Simulation summary

| Crystal | Method | Remark | Result |
|---|---|---|---|
| AlSb(110)/Ho interface | r2SCAN | - | interface energy -1.91 J/m² |
| 6H-SiC(0001)/NiSb$_{2}$ interface | r2SCAN with HSE06 band edges | this method failed its lab check | electron barrier 1.08 eV; hole barrier 1.83 eV |
| c-BN(110)/Ta$_{3}$Sn interface | r2SCAN | - | interface energy 3.31 J/m² |
| Cd(0001) on scheelite-structured BaWO$_{4}$(001) | r2SCAN+rVV10 | this method failed a lab check: a work of adhesion's change between two substrates | work of separation 0.38 J/m²; work of adhesion (at most twice the metal's surface energy) 0.38 J/m²; contact angle 101 degrees |
| K on InAs(001) | r2SCAN | - | interface energy -0.41 J/m² |
| NiGe(001) grown on Bi$_{4}$Si$_{3}$O$_{12}$(100) | r2SCAN+rVV10 | - | shortest distance across 1.84 Å; interface dipole 0.84 eV |
| Si(110)/TaC interface | r2SCAN with HSE06 band edges | this method failed its lab check | electron barrier 0.43 eV; hole barrier 0.69 eV |
| P4/nmm PbBrF(001) on Pn-3m Cu2O(110) | r2SCAN+rVV10 with HSE06 band edges | - | valence offset (film less substrate) -2.84 eV |